Crystal	Space group	System	Method	Energy relative to the unstrained structure [meV/atom]	Mean biaxial stress (tension positive) [GPa]
Al2Co5Ti3	#123	+2.4% biaxial strain in the (001) plane	PET-OMat-S (machine-learned potential)	11.02	5.721